tetragonal MnCo(1 1 0) surface [P4/mmm, no. 123] / r²SCAN / specific surface energy 2.39 J/m²
triclinic BaSrLaBiO6(1 1 2) surface [P-1, no. 2] / r²SCAN+rVV10 / specific surface energy 1.14 J/m²
cubic HfTa3C4(3 1 0) surface [Pm-3m, no. 221] / LDA / specific surface energy 2.75 J/m²
monoclinic Zn3Mo2O9(0 0 1) surface [P21/m, no. 11] / r²SCAN+rVV10 / specific surface energy 0.62 J/m²
orthorhombic scandium digermanide (ScGe2) [Cmcm, no. 63], (1 3 1) facet / r²SCAN / specific surface energy 1.14 J/m²
hexagonal BaPd6Ga4(30-31) surface [P-6m2, no. 187] / r²SCAN / specific surface energy 1.10 J/m²
orthorhombic Sc5Rh2Al4(0 4 1) surface [Pbam, no. 55] / r²SCAN / specific surface energy 1.49 J/m²
hexagonal AcAu4Zn6(11-21) surface [P-6m2, no. 187] / r²SCAN / specific surface energy 1.01 J/m²
tetragonal Zr3As(0 0 1) surface [P42/n, no. 86] / r²SCAN / specific surface energy 1.75 J/m²
Hf4RhCu [Cmmm], (131) surface / r²SCAN+rVV10 / specific surface energy 2.10 J/m²
monoclinic Ba3SnO4(0 1 1) surface [P21/c, no. 14] / r²SCAN / specific surface energy 0.54 J/m²
ScHf4TaGe4 [P4/m], (121) surface / r²SCAN / specific surface energy 1.75 J/m²